Calculated properties

monoclinic CoSb2 (under biaxial strain of +1% in the (001) plane) was studied in DFT (PBEsol), where its maximum distance from Co to its first-shell neighbors equals 2.576 Å and its lattice strain perpendicular to the (001) planes equals -0.658 %.